DFT results

According to DD-PBE0 on HSE06 geometries, an Os substitutional on Ge (OsGe) in rutile germanium oxide (charge 0, spin 1, about D2h symmetry, nucleus: Ge with 6 O at 1.86 to 1.93 Å, 2.93 Å from the atom with the most spin, mean of 2 alike) has a CQ(⁷³Ge) of -25.0 MHz and a spin-up minus spin-down electron count in the atom's Voronoi cell of -0.002 electrons. According to r²SCAN on HSE06 geometries, a Zn substitutional on Al paired with a Ge substitutional on Al (ZnAl–GeAl) in alpha-aluminium oxide (charge -1, spin 1/2, about C3 symmetry, nucleus: Ge with 6 O at 1.99 to 2.07 Å, part of the defect and with the most spin) (remark: this charge is never the stable one) has a CQ(⁷³Ge) of 11.6 MHz and a spin-up minus spin-down electron count in the atom's Voronoi cell of 0.408 electrons.